Calculated properties

Crystal, System, Functional, Remark, Result
hydroxylated (101) face of α-cristobalite SiO2 with 4.9 OH nm⁻² present as single silanols, "band of the symmetric N-C stretch of CH3 bonded to N (one mode per cell) at the reacting site after the step O-H* + SiMe2(NMe2)2 → O-SiMe2(NMe2)* + HNMe2, 1.6 nm² surface cell", r2SCAN+rVV10, not checked against measurements; the product may have lower forms, per-cell infrared absorption intensity for light polarized normal to the surface 12 km/mol
"Si(100)-(2×1) with coadsorbed NH2 and H (one pair per dimer, all NH2 along one edge of the dimer row)", "band of the rock of CH3 bonded to N (mixed with the rock of CH3 bonded to C; rock of CH2 bonded to C and N; the higher in wavenumber of 2 such; 3 modes per cell) at the reacting site after the step N-H* + Hf(NEtMe)4 → N-Hf(NEtMe)3* + HNEtMe, 1.2 nm² surface cell", GGA-PBEsol, "not checked against measurements; the product may have lower forms; rough, from few k-points", "IIR per cell (in-plane, x + y) 120 km/mol"